At the DFT-r2SCAN level, As on the O site in alpha-Al₂O₃ (space group R3̄c) (charge state q = 0, spin S = 1/2) shows an As displacement from the ideal lattice site of 0.20 Å.